{"formula": "α-Al2O3", "sg": "R-3c, no. 167", "case": "As incorporated on the Al sublattice, charge -3, spin 1/2, about C1 symmetry, nucleus: Al with 6 O at 1.83 to 1.98 Å, 4.56 Å from the atom with the most spin", "xc": "DD-PBE0 on HSE06 geometries", "remark": "this charge is never the stable one", "aluminum-27 nuclear quadrupole coupling eQV_zz/h [MHz]": -3.10, "integrated spin magnetization in the atom's Voronoi volume [electrons]": 0.006}
{"formula": "AlEt3 adsorbed on Si(111), with one CH3 on each top Si atom", "case": "associative (non-dissociative) adsorption at 0.87 nm⁻²", "xc": "r2SCAN+rVV10", "net QTAIM charge of the adsorbate [e]": -0.01, "adsorbate-induced shift of the vacuum level [eV]": 0.15}
{"formula": "diamond-cubic Ge", "case": "native Ge interstitial, at the measured lattice, charge +1, spin 1/2, about Cs symmetry, nucleus: Ge with 6 Ge at 2.47 to 2.88 Å, part of the defect, 2.49 Å from the atom with the most spin", "xc": "DD-PBE0 on HSE06 geometries", "remark": "this charge is never the stable one", "integrated spin magnetization in the atom's Voronoi volume [electrons]": 0.052}
{"formula": "V_O near the interface of orthorhombic Hf0.5Zr0.5O2 with its (100) face on amorphous SiO2", "case": "5.7 Å from interface 1 in a-SiO2, coordinated by 2 Si", "xc": "DFT-r2SCAN", "remark": "one site in one model; includes a wider rearrangement of the stack; not converged with the cell's size; the same calculation in HSE06 missed its lab check", "U_eff (q = +1) [eV]": -0.14}
{"formula": "amorphous In-Ga-Zn-O (In:Ga:Zn = 1:2:1)", "case": "Ga atom (bonded to 4 O; 3.44 Å from the defect) at an O vacancy holding one H (charge -1; as H on metal; the missing O was bonded to 1 In, 2 Ga and 1 Zn; nearest metals Ga at 1.6 Å, In at 1.8 Å, Ga at 2.1 Å, Zn at 2.6 Å and Zn at 3.6 Å)", "xc": "DFT-r2SCAN", "remark": "such values missed their lab check; a learned potential made the glass; metals trap two of the electrons, and in HSE06 such forms are almost never as stable as charge +1", "NQCC C_Q for Ga-71 [MHz]": -24.1, "EFG asymmetry parameter η": 0.75}
{"formula": "cyclo[C(C)CCHCHCH]* → CHCHCHC(C)C* on the Ni/Si-terminated (111) surface of NiSi", "xc": "harmonic transition-state theory on r2SCAN+rVV10//rev-vdW-DF2", "remark": "the same calculation in rev-vdW-DF2 missed its lab check on barriers", "log10 of the reverse rate constant in s⁻¹ at 300 °C": 6.4}
{"formula": "gaseous SnMe2Br", "case": "name: bromodimethyltin", "xc": "ωB97X-D3(BJ)", "distance between the central Sn atom and a coordinating C atom [Å]": 2.149, "tin–bromine distance [Å]": 2.493, "bond angle ∠(Br–Sn–C) [°]": 104, "carbon–tin–carbon angle [°]": 111}
{"formula": "elementary step TiI4* + AlCl2* → AlCl2I* + TiI3* on the Al-terminated (110) surface of γ-TiAl", "xc": "optB88-vdW//rev-vdW-DF2", "remark": "the same calculation in rev-vdW-DF2 missed its lab check; an adsorbed state has a lower form, perhaps behind a barrier; DFT didn't follow the whole path", "E_act vs. separately adsorbed reactants [eV]": 0.09}
{"formula": "amorphous TiO2 with 4.1 OH per nm²", "case": "MoO2Cl2 adsorbed on a full inhibitor layer of ethanol (bound by EtOH + OH* → C2H5O* + H2O; 4.1 per nm²), 1.46 nm² cell", "xc": "optB88-vdW//r2SCAN+rVV10", "remark": "not checked against measurements; one patch of a glass that a learned potential made", "non-dissociative adsorption energy (negative if bound) [eV]": -1.08}
{"formula": "2H-WSe2", "case": "Hf incorporated on the W sublattice", "xc": "r2SCAN+rVV10", "remark": "this charge state isn't settled", "Bader charge on Hf for defect charge state q = 0 [e]": 1.83}
{"formula": "TiSi2", "sg": "Fddd, no. 70", "case": "C54 structure, axes b < a < c, in biaxial tension in (001), equal strains in the plane, free along its normal", "xc": "RPBE", "mean in-plane true stress σ∥ (biaxial ε = 0.8%) [GPa]": 2.42, "mean in-plane true stress σ∥ (biaxial ε = 2%) [GPa]": 5.63, "mean in-plane true stress σ∥ (biaxial ε = 4%) [GPa]": 9.91, "mean in-plane true stress σ∥ (biaxial ε = 6%) [GPa]": 13.0, "mean in-plane true stress σ∥ (biaxial ε = 8%) [GPa]": 15.2, "mean in-plane true stress σ∥ (biaxial ε = 10%) [GPa]": 16.9}
{"formula": "gaseous ReH2", "case": "name: rhenium dihydride", "xc": "ωB97M-V//ωB97X-D3(BJ)", "remark": "not checked against measurements; a ground state's spin is unsure", "IE_v [eV]": 8.97, "adiabatic ionization potential [eV]": 7.57, "electron affinity at the fixed neutral geometry [eV]": 1.44, "adiabatic electron affinity (EA_a) [eV]": 1.55}
{"formula": "gaseous Mo(cod)", "case": "name: (1,5-cyclooctadiene)molybdenum", "xc": "ωB97M-V//ωB97X-D3(BJ)", "remark": "not checked against measurements; spin-contaminated", "electron affinity at the fixed neutral geometry [eV]": 0.44}
{"formula": "gaseous SnMe3(OPh)", "case": "name: trimethyl(phenoxo)tin", "xc": "PBE0-D3(BJ)//ωB97X-D3(BJ)", "remark": "not checked against measurements", "IE_v [eV]": 7.62, "adiabatic ionization potential [eV]": 7.22, "adiabatic electron affinity (EA_a) [eV]": 0.17, "VDE (anion) [eV]": 1.95}
{"formula": "gas-phase reaction Si3H8 + HF → SiH(SiH3)2F + H2", "xc": "PBE0-D3(BJ)", "remark": "not checked against measurements; the barrier from the reactants' complex may be much higher", "single-step enthalpy of the transition state relative to separated reactants at 298 K [kJ/mol]": 125.6, "ΔS^‡ of the elementary step at 298 K and 1 bar, vs. separated reactants [J/(mol K)]": -134}
{"formula": "interstitial F in amorphous In-Zn-O with an In/Zn atomic ratio of 2/1", "case": "fluoride site at q = -1, bond lengths F–In 2.13 Å, F–Zn 2.25 and 2.30 Å, Fermi level at the CBM, relative to ½F2", "xc": "HSE06 (relaxed in HSE06)", "remark": "a learned potential made the glass; not checked against measurements; one site in one model; the glass itself moved as HSE06 relaxed it", "charged-state formation energy (q = -1) [eV]": -2.86}
{"formula": "one Sn atom on free-standing pristine monolayer 1H-WS2", "case": "where it lands", "xc": "r2SCAN+rVV10", "remark": "this method missed its lab check", "distance from the sheet's mid-plane [Å]": 4.12}
{"formula": "pair of neutral He and Ir atoms in vacuum", "case": "lowest unrestricted SCF solution located", "xc": "scalar-relativistic r2SCAN", "excess of α over β electrons at an interatomic distance of 0.8 Å": 1, "excess of α over β electrons at an interatomic distance of 0.9 Å": 1, "excess of α over β electrons at an interatomic distance of 1 Å": 1, "excess of α over β electrons at an interatomic distance of 1.1 Å": 1, "excess of α over β electrons at an interatomic distance of 1.2 Å": 1, "excess of α over β electrons at an interatomic distance of 1.3 Å": 1}
{"formula": "pair of neutral O and Co atoms in vacuum", "case": "lowest state found, impact parameter b = 0, vs. Ecm", "xc": "scalar-relativistic MP2", "remark": "not checked against measurements", "distance of closest approach at 1 eV [Å]": 1.235, "distance of closest approach at 3 eV [Å]": 1.180, "distance of closest approach at 10 eV [Å]": 1.080, "distance of closest approach at 30 eV [Å]": 0.927, "distance of closest approach at 100 eV [Å]": 0.722, "distance of closest approach at 300 eV [Å]": 0.548}
{"formula": "the gas-phase ion-pair formation e⁻ + Ru(allyl)Br(CO)3 → RuBr(CO)3⁻ + allyl⁺ + e⁻", "xc": "r2SCAN-D4//ωB97X-D3(BJ)", "remark": "not checked against measurements", "thermochemical threshold at 0 K [eV]": 7.75}
{"formula": "pristine RuAl(110)", "case": "C atom (in C12H13Ru; bonded to H, 2 C and Ru, and to Ru of the surface) of reacted (benzene)(1,3-cyclohexadiene)ruthenium (split into C12H13Ru (on Al and Ru) and H (on Ru)), adsorption density 1.00 nm⁻²", "xc": "PBEsol ΔSCF on r2SCAN+rVV10 geometries", "remark": "its lab check passed, but had no case like this; other products may be lower", "binding energy of the C 1s photoemission line (zero at the Fermi level, calibrated using one measured line) [eV]": 284.80}
{"formula": "substitutional Ti on the Al site at the 180° domain wall lying in the (21-30) plane of wurtzite AlN", "case": "IDB*, kink density 1 per 2.5 cells, wall displacement via kink migration, charge +1, wall coverage one defect per 82 Å²", "xc": "LDA on r2SCAN+rVV10 geometries", "remark": "not checked against measurements; uncorrected for its images' field, which can attract the wall", "domain-wall step barrier through the defect, easier direction [eV]": 0.754, "migration barrier for the domain-wall step through the defect, harder direction [eV]": 0.755, "highest overall energy barrier for domain-wall motion past the defect in the easier direction [eV]": 1.074, "highest overall energy barrier for domain-wall motion past the defect in the harder direction [eV]": 1.109}
{"formula": "ligand-exchange channel of the gas-phase TaCl5 + SiH3N(CH3)2 reaction leading to Ta(N(CH3)2)Cl4 + SiH3Cl", "xc": "transition-state theory with Eckart tunneling on r2SCAN-D4//ωB97X-D3(BJ)", "remark": "not checked against measurements", "base-10 logarithm of the limiting high-pressure rate constant k∞ in cm³ molecule⁻¹ s⁻¹ at 100 °C": -19.4, "base-10 logarithm of the limiting high-pressure rate constant k∞ in cm³ molecule⁻¹ s⁻¹ at 200 °C": -18.7, "base-10 logarithm of the limiting high-pressure rate constant k∞ in cm³ molecule⁻¹ s⁻¹ at 300 °C": -18.2, "base-10 logarithm of the limiting high-pressure rate constant k∞ in cm³ molecule⁻¹ s⁻¹ at 400 °C": -17.8}
{"formula": "amorphous In-Ga-Zn-O (In:Ga:Zn = 2:1:2)", "case": "Zn atom (bonded to 4 O; 3.73 Å from the defect) at an O vacancy holding two H (charge +2; as one H on metal and a hydroxyl; the missing O was bonded to 3 In and 1 Ga; nearest metals Ga at 1.8 Å, In at 2.3 Å, In at 2.5 Å, In at 2.5 Å and Ga at 3.6 Å)", "xc": "HSE06 on r2SCAN geometries", "remark": "such values missed their lab check; a learned potential made the glass", "C_Q(⁶⁷Zn) [MHz]": 18.5}
{"formula": "anatase polymorph of TiO2 with 1 Ba and 2 Ta incorporated substitutionally at Ti sites for every 16 formula units", "case": "most stable configuration found, fully relaxed cell, P1 symmetry", "xc": "r2SCAN+rVV10", "remark": "not checked against measurements", "maximum displacement of oxygen atoms from their ideal sites [Å]": 0.90}
{"formula": "the gas-phase dissociative ionization e⁻ + WS3 → WS2⁺ + S + 2 e⁻", "xc": "ωB97M-V//ωB97X-D3(BJ)", "remark": "not checked against measurements", "thermochemical threshold at 0 K [eV]": 12.71}
{"formula": "Sr4Ti3O10 in the Ruddlesden-Popper structure with 4 substitutional Ca on the Sr sublattice per 2-formula-unit cell", "case": "lowest arrangement found, stress-free, space group Aea2, the ideal Ruddlesden-Popper cell's axes a ≤ b", "xc": "PBEsol on r2SCAN+rVV10 geometries", "remark": "this method missed its lab check; the Ruddlesden-Popper cell can't hold tilts that may lower it", "high-frequency dielectric constant along a": 5.70, "high-frequency dielectric constant along b": 5.70, "optical permittivity ε∞ along c": 5.53}
{"formula": "wurtzite AlN co-doped with Sr (8.33% of cation sites) and Ge (8.33% of cation sites)", "case": "single-domain, fully relaxed Al40Sr4Ge4N48 supercell, one special quasi-random structure", "xc": "DFT (LDA)", "remark": "not checked against measurements", "piezoelectric coefficient e33 [C/m²]": 1.46, "piezoelectric coefficient e31 [C/m²]": -0.49, "piezoelectric coefficient e15 [C/m²]": -0.45, "effective piezoelectric stress coefficient e31,f of a clamped film [C/m²]": -0.99}
{"formula": "pristine TiN(100)", "case": "reaction [C4H10O3Si]H* + Ru(EtCp)2 → [C4H10O3Si]Ru(EtCp)* + EtCpH (Ru(EtCp)2 = bis(ethylcyclopentadienyl)ruthenium) at a full inhibitor layer of butyltrihydroxysilane (bound by Si(nBu)(OH)3 → SiC4H11O3* + ½ H2; 5.6 per nm²), 1.78 nm² supercell", "xc": "rev-vdW-DF2//r2SCAN+rVV10", "remark": "not checked against measurements; from a constrained structure, not a true saddle; its electronic state is in doubt", "activation energy from the adsorbed state [eV]": 8.96}
{"formula": "gaseous Si(nPr)F2", "case": "name: difluoro(propyl)silicon", "xc": "binary-encounter-Bethe (BEB) theory on Hartree-Fock orbitals with an ωB97M-V threshold", "remark": "not checked against measurements", "peak electron-impact TICS [Å²]": 12.0, "electron ionization (EI) cross-section peak energy [eV]": 84}
{"formula": "the gas-phase dissociation WCl → W + Cl", "xc": "r2SCAN-D4//ωB97X-D3(BJ)", "remark": "not checked against measurements; a ground state's spin is unsure", "0 K bond dissociation energy [eV]": 4.24}
{"formula": "amorphous phosphosilicate with a 1:8 phosphorus-to-silicon atom ratio (represented by Si32P4O74)", "case": "one Cl2 molecule", "xc": "r2SCAN+rVV10", "remark": "not checked against measurements; the glass is a bond-switching model; in some cells what the saddle joins is unconfirmed, or the top is approximate, as no saddle converged, or the gas only turns or shifts at the saddle", "energy barrier for permeation from the gas phase to the highest saddle point on the most favourable path through the glass, median across 5 simulation cells [eV]": 1.45, "activation energy for permeation with ZPE correction (peak of the most favourable route through the glass, measured from the free gas, median across 5 cells) [eV]": 1.50, "energy barrier for diffusion along the easiest path through the glass (highest point minus lowest-energy site, median of 5 supercells) [eV]": 1.61, "E_top − E_site for diffusion, ZPE included (highest point of the easiest path through the glass above the lowest-energy site, 5-cell median) [eV]": 1.62}